First-principles data

| formula | symmetry | theory | result |
|---|---|---|---|
| HfN | P63/mmc | r²SCAN, for the best-conducting or the mean polarisation | photon energy at which the imaginary part of the interband dielectric function reaches 1 (highest-conductivity polarization or polarization average) 0.35 eV |
| MgGa5O8 | F-43m | r²SCAN, for the best-conducting or the mean polarisation | photon energy at which the imaginary part of the interband dielectric function reaches 1 (highest-conductivity polarization or polarization average) 1.28 eV; lowest plasmon resonance energy (max-conductivity or avg. polarization) 1.16 eV |
| Ca4LaTe5 | I4/mmm | r²SCAN, for the best-conducting or the mean polarisation | photon energy at which the imaginary part of the interband dielectric function reaches 1 (highest-conductivity polarization or polarization average) 1.32 eV; lowest plasmon resonance energy (max-conductivity or avg. polarization) 0.97 eV |
| Y3S4 | R3m | r²SCAN, for the best-conducting or the mean polarisation | photon energy at which the imaginary part of the interband dielectric function reaches 1 (highest-conductivity polarization or polarization average) 1.23 eV; lowest plasmon resonance energy (max-conductivity or avg. polarization) 1.22 eV |
| K2Cu3US5 | Cmcm | r²SCAN+rVV10, for the best-conducting or the mean polarisation | photon energy at which the imaginary part of the interband dielectric function reaches 1 (highest-conductivity polarization or polarization average) 1.31 eV; lowest plasmon resonance energy (max-conductivity or avg. polarization) 0.74 eV |
| Ca3YSe4 | Cmmm | r²SCAN+rVV10, for the best-conducting or the mean polarisation | photon energy at which the imaginary part of the interband dielectric function reaches 1 (highest-conductivity polarization or polarization average) 3.67 eV; lowest plasmon resonance energy (max-conductivity or avg. polarization) 1.51 eV |
| Sr2TaNb4O9 | P4/mmm | r²SCAN+rVV10, for the best-conducting or the mean polarisation | photon energy at which the imaginary part of the interband dielectric function reaches 1 (highest-conductivity polarization or polarization average) 0.63 eV |
| Er2V2O7 | Fd-3m | r²SCAN, for the best-conducting or the mean polarisation | photon energy at which the imaginary part of the interband dielectric function reaches 1 (highest-conductivity polarization or polarization average) 0.49 eV |
| NbMoTe4 | P-6m2 | r²SCAN, for the best-conducting or the mean polarisation | photon energy at which the imaginary part of the interband dielectric function reaches 1 (highest-conductivity polarization or polarization average) 0.61 eV; lowest plasmon resonance energy (max-conductivity or avg. polarization) 0.49 eV |
| Ho3TlN | Pm-3m | r²SCAN, for the best-conducting or the mean polarisation | photon energy at which the imaginary part of the interband dielectric function reaches 1 (highest-conductivity polarization or polarization average) 0.97 eV; lowest plasmon resonance energy (max-conductivity or avg. polarization) 0.73 eV |
| Sr2Au3As | Imm2 | r²SCAN+rVV10, for the best-conducting or the mean polarisation | photon energy at which the imaginary part of the interband dielectric function reaches 1 (highest-conductivity polarization or polarization average) 0.35 eV |
| TiTeS | P3m1 | r²SCAN+D4, for the best-conducting or the mean polarisation | photon energy at which the imaginary part of the interband dielectric function reaches 1 (highest-conductivity polarization or polarization average) 0.43 eV |
| SbTe2Se6 | C2/m | r²SCAN+rVV10, for the best-conducting or the mean polarisation | photon energy at which the imaginary part of the interband dielectric function reaches 1 (highest-conductivity polarization or polarization average) 0.33 eV |
| Rb3O | P63/mcm | r²SCAN, for the best-conducting or the mean polarisation | photon energy at which the imaginary part of the interband dielectric function reaches 1 (highest-conductivity polarization or polarization average) 1.49 eV; lowest plasmon resonance energy (max-conductivity or avg. polarization) 1.33 eV |
| La3P2Te | P-3m1 | r²SCAN, for the best-conducting or the mean polarisation | photon energy at which the imaginary part of the interband dielectric function reaches 1 (highest-conductivity polarization or polarization average) 0.45 eV; lowest plasmon resonance energy (max-conductivity or avg. polarization) 1.20 eV |
| Bi3GeSe6 | R3 | r²SCAN, for the best-conducting or the mean polarisation | photon energy at which the imaginary part of the interband dielectric function reaches 1 (highest-conductivity polarization or polarization average) 0.40 eV |